Simulation summary

Calculations on monoclinic CoCrF6 in P21/c (substrate: sapphire(1-102)) with r²SCAN+U yield a strain at the best simple match to sapphire(1−102) of 4.8 % and a smallest cell that fits sapphire(1−102) within 2% of 220 Å².